Calculated properties

* SnZn3O4 [#12]: LDA (remark: without LO-TO splitting) top optical phonon 495 cm-1
* Ba2LiScO4 [#123], +1% biaxial strain parallel to (001), zero out-of-plane strain: PBEsol mean distance to the nearest neighbour 2.133 Å, shortest distance from O to its first shell of neighbours 1.778 Å, longest distance from O to its first shell of neighbours 2.075 Å